Calculated properties

[MACE-MPA-0 (machine-learned potential)] Pd2Ni2Zn3 (R-3m), (100) surface, 10.0 Å film: surface energy γ = 1.65 J/m2
[HSE06 hybrid DFT] RuV2 (P-3m1, No. 164), (10-11) facet, t_film = 10.7 Å (remark: doubtful: it includes the strain energy of another functional's geometry): surface energy γ = 3.22 J/m2
[DFT-LDA] Rh4Zn3Sb (I4/mmm), (100) surface, 6.5 Å film (remark: doubtful: it includes the strain energy of another functional's geometry): surface energy γ = 2.04 J/m2
[r²SCAN+D3(BJ)] YB2C (Pbam), (100) surface, 13.4 Å film: surface energy γ = 2.75 J/m2
[r2SCAN meta-GGA] cubic cesium hexabromohafnate, (111) facet, t_film = 6.2 Å: surface energy γ = 0.08 J/m2
[DFT-LDA] K2Rb2OBr2 (I4/mmm, No. 139), (100) facet, t_film = 10.3 Å: surface energy γ = 0.30 J/m2
[WC] Hg3S2Se (P3m1, No. 156), (11-20) facet, t_film = 4.2 Å (remark: doubtful: it includes the strain energy of another functional's geometry): surface energy γ = 0.28 J/m2
[DFT (PBEsol)] GaInAuCa (C2/m, No. 12), (100) facet, t_film = 5.2 Å: surface energy γ = 0.85 J/m2
[DFT (PBEsol)] Rh4PdGa5 (P4/mmm), (101) surface, 11.6 Å film: surface energy γ = 2.07 J/m2
[HSE06 hybrid DFT] iridium monoboride (Cmcm, No. 63), (100) facet, t_film = 8.1 Å (remark: doubtful: it includes the strain energy of another functional's geometry): surface energy γ = 2.68 J/m2
[HSE06 hybrid DFT] Ni3Sr2 (Immm, No. 71), (100) facet, t_film = 6.3 Å (remark: doubtful: it includes the strain energy of another functional's geometry): surface energy γ = 0.76 J/m2
[DFT-LDA] Cu2GeS2Se (Imm2, No. 44), (010) facet, t_film = 5.6 Å (remark: doubtful: it includes the strain energy of another functional's geometry): surface energy γ = 0.66 J/m2
[HSE12s+SOC] RuW4V5 (P4/mmm, No. 123), (101) facet, t_film = 8.9 Å (remark: doubtful: it includes the strain energy of another functional's geometry): surface energy γ = 3.76 J/m2
[DFT (PBEsol)] Ru3Ti2Sb2 (R3m, No. 160), (11-20) facet, t_film = 10.9 Å: surface energy γ = 1.90 J/m2
[HSEsol] Zn2LaAs2 (P-3m1, No. 164), (11-20) facet, t_film = 8.5 Å (remark: doubtful: it includes the strain energy of another functional's geometry): surface energy γ = 0.89 J/m2
[r2SCAN meta-GGA] SnNi2LaP (P4/nmm, No. 129), (100) facet, t_film = 6.4 Å: surface energy γ = 1.13 J/m2